First-principles data

Task: estimate the r2SCAN+rVV10 result for acetone adsorbed on bare monoclinic ZrO2(-111) (coverage 0.75 per nm², intact) (remark: a bond of the surface opens).
Answer: closest bonding distance of adsorbate O to surface Zr 1.98 angstrom, closest bonding distance of adsorbate C to surface O 1.46 angstrom, largest C-O bond length change upon adsorption 0.166 angstrom and largest C-C bond length change upon adsorption 0.015 angstrom